{"formula": "CdBe3S3Se", "sg": "Pmm2", "xc": "DFT-HSE06", "calculated band gap [eV]": 3.53}